Calculations on the reaction Hf(MeCp)2Me(OMe) → C14H19HfO* + H* (by C-H scission; Hf(MeCp)2Me(OMe) = methoxo(methyl)bis(methylcyclopentadienyl)hafnium) at a full inhibitor layer of acetylacetone (enol) (bound by Hacac → C5H7O2* + ½ H2; 2.5 per nm²) on clean Ru(0001) (1.57 nm² periodic slab, gas held at 10 Pa) with transition-state theory on r²SCAN+rVV10 (remark: not checked against measurements; with estimated vibrations) yield a log10 of the prefactor of the reaction from the adsorbed state in s⁻¹ at 250 °C of 10.5 and a log10[k(250 °C)/s⁻¹] for the adsorbed precursor state reacting of -3.5.
Calculations on the reaction O-H* + MoO2Cl2 → O-MoO2Cl* + HCl at a full inhibitor layer of methanesulfonic acid (bound by MeSO3H + OH* → CH3SO3* + H2O; 3.4 per nm²) on amorphous SiO2 with 4.1 OH per nm² (1.45 nm² cell, gas at 10 Pa) with transition-state theory on r²SCAN+rVV10 (remark: not checked against measurements; one patch of a glass that a learned potential made; the slab has a lower form; with estimated vibrations) yield a log10 of the prefactor of the reaction from the adsorbed state in s⁻¹ at 400 °C of 12.4 and a log10[k(400 °C)/s⁻¹] for the adsorbed precursor state reacting of -3.0.
With transition-state theory on r²SCAN+rVV10, we obtain for the reaction [C8H20NSi]* + HfCp(NMe2)3 → NMe2* + [C8H20NSi]Hf(C5H5)(NMe2)2* (HfCp(NMe2)3 = (cyclopentadienyl)tris(dimethylamido)hafnium) at a full inhibitor layer of butyl(dimethylamino)dimethylsilane (bound by SiMe2(nBu)(NMe2) → SiC8H20N* + ½ H2; 2.0 per nm²) on bare W(110) (1.48 nm² cell, gas at 10 Pa) (remark: not checked against measurements; a structure isn't fully relaxed; from a constrained structure, not a true saddle; with estimated vibrations) a log10 of the prefactor of the reaction from the adsorbed state in s⁻¹ at 250 °C of 8.2 and a log10[k(250 °C)/s⁻¹] for the adsorbed precursor state reacting of -33.9.
Calculations on the reaction O-H* + MoO2Cl2 → O-MoO2Cl* + HCl at a full inhibitor layer of dichlorodimethylsilane (bound by SiMe2Cl2 + H* → SiC2H6Cl* + HCl; 3.6 per nm²) on amorphous Al2O3 film surface with an areal OH density of 7.2/nm² (1.11 nm² periodic slab, gas held at 10 Pa) with transition-state theory on r²SCAN+rVV10 (remark: not checked against measurements; one patch of a glass that a learned potential made; the slab has a lower form; with estimated vibrations) yield a log10 of the prefactor of the reaction from the adsorbed state in s⁻¹ at 400 °C of 12.4 and a log10[k(400 °C)/s⁻¹] for the adsorbed precursor state reacting of -5.4.
With transition-state theory on r²SCAN+rVV10, we obtain for the reaction [C5H7O2]* + MoOCl4 → Cl* + [C5H7O2]MoOCl3* at a full inhibitor layer of acetylacetone (enol) (bound by Hacac → C5H7O2* + ½ H2; 3.4 per nm²) on bare TiN(100) (1.78 nm² cell, gas at 10 Pa) (remark: not checked against measurements; each molecule is taken to wait as the bound ion; from a constrained structure, not a true saddle; its electronic state is in doubt; the adsorbed precursor is ionized, so this holds only at about one per cell; the top may be a constrained point on the way into the layer; with estimated vibrations) a log10 of the prefactor of the reaction from the adsorbed state in s⁻¹ at 400 °C of 12.2 and a log10[k(400 °C)/s⁻¹] for the adsorbed precursor state reacting of -4.6.